Simulation summary

r2SCAN+rVV10 predicts that the reaction BuPO3H2 → C4H10O3P* + H* (by C-H scission; BuPO3H2 = butylphosphonic acid) on bare Pt(111) (1.07 nm² cell) (remark: its electronic state is in doubt) has a net Bader charge of the reacting Pt atom at the TS of 0.04 e, a net Bader charge of the reacting C atom at the TS of -0.11 e and a net Bader charge of the reacting H atom at the TS of 0.09 e.